Calculated properties

According to PBEsol+D3(BJ), HgCd₄STe₄ [R3m, rhombohedral] (remark: doubtful: it includes the strain energy of another functional's geometry) has a formation energy from the elements of -0.3 eV/atom.

At the DFT (PBEsol) level, Sc₂N [R-3m, rhombohedral] shows a formation energy from the elements of -1.4 eV/atom.

At the DFT (PBEsol) level, Pb₅InFe₆ [Imm2, orthorhombic] shows a formation energy from the elements of 0.3 eV/atom.

According to HSE06 hybrid DFT, CsAsN₂ [Fd-3m, cubic] has a formation energy from the elements of 0.3 eV/atom.

According to HSE06 hybrid DFT, Ni₂ZnSi₂ [I4/mmm, tetragonal] (remark: doubtful: it includes the strain energy of another functional's geometry) has a formation energy from the elements of -0.1 eV/atom.

At the r2SCAN meta-GGA level, HfAg2Zn [Fm-3m] shows a formation energy from the elements of 0.0 eV/atom.

At the PET-OMat-S (machine-learned potential) level, Al₂CuPt₂ [P3m1, trigonal] shows a formation energy from the elements of -0.7 eV/atom.

At the LAK level, Al₂NiPtIr₂ [P4mm, tetragonal] (remark: doubtful: it includes the strain energy of another functional's geometry) shows a formation energy from the elements of -0.6 eV/atom.